Simulation summary

Within GGA-PBEsol, Ge substituting for V in Ba3V2O8 (R-3m) (1 in 8) is found to have a total spin moment per cell of 1 Bohr magnetons and a largest single-site spin moment (m_max) of 0.284 Bohr magnetons.

A neutral Sn-on-Zr antisite (Sn_Zr) in a sheet of ZrSnS4 (36-atom simulation cell, with respect to the elemental phases) was studied in r²SCAN, where its E_form equals 4.14 eV.

a (110)-oriented tetragonal Sc2AgGa surface (P4/mmm) (4.7-Å-thick slab) was studied in LDA, where its average DOS within approximately ±0.2 eV of the Fermi level equals 1.259 states/eV per atom.

tetragonal Li2Ti2Pt2AlGa (P4mm) was studied in HSE, where its average DOS within approximately ±0.4 eV of the Fermi level equals 0.325 states/eV per atom.

W incorporated on the Ti sublattice (W_Ti) (site 3 of 3) in rhombohedral HfNbTi3C5 (R3m) (sublattice concentration 1/12) was studied in r²SCAN+SOC, where its average DOS within approximately ±0.4 eV of the Fermi level equals 0.235 states/eV per atom.

Neutral interstitial As (As_i) in rhombohedral Pb2AsI (R3m) (28-atom simulation cell) was studied in HSE, where its average DOS within approximately ±0.4 eV of the Fermi level equals 0.109 states/eV per atom.

Within mBEEF, the (110) surface of Ca2AuGa (P4/mmm) (10.1 Å film) is found to have an average DOS within approximately ±0.2 eV of the Fermi level of 0.567 states/eV per atom.

Within PET-MAD-S 1.6 (machine-learned potential), Zr5ScSn2 (I4/mmm) is found to have a compression modulus of 86 GPa.